DFT results

NiPtPdAu [Cm, no. 8] was studied in GGA-PBE, where its average bond length from Pt to its 12 closest atoms equals 2.790 Å and its average bond length from Ni to its 12 closest atoms equals 2.767 Å.
Fe3Co3Pd2PtNi3 [Pm, no. 6] was studied in GGA-PBEsol, where its average bond length from Pt to its 12 closest atoms equals 2.613 Å and its average bond length from Pd to its 12 closest atoms equals 2.585 Å.
Within GGA-PBE, Ta4CuPt3Al8 [Immm, no. 71] is found to have an average bond length from Pt to its 12 closest atoms of 2.819 Å.